r²SCAN+rVV10 gives monoclinic La3CuO6 [P2/m] a r2SCAN+rVV10 work of adhesion Wad with Au(111) of 0.97 J m⁻².
r²SCAN+rVV10 gives monoclinic CuTaO3 [C2/m] (partner: Au(111)) a r2SCAN+rVV10 work of adhesion Wad with Au(111) of 0.81 J m⁻².